DFT results

1. KC2N2I (space group C2/m): DSH calculated E_gap 7.86 eV
2. Zn5Sr2Ge3 (space group Cmm2), substitutional Al impurity at the Zn site (Al_{Zn}) (next to 1 Ge and 4 Zn), 1 of 15 replaced: DFT-LDA electronic DOS in a window of about ±0.4 eV centered on the Fermi energy 0.254 states/eV per atom
3. Pd2Se3, neutral Se-on-Pd antisite in a sheet, 20-atom cell: HSE EA 4.28 eV
4. ordered NbSe1.5Te0.5 (space group P-6m2), substitutional Cl impurity at the Te site (Cl_{Te}), 1 of 6 replaced: rVV10 substitution energy -1.72 eV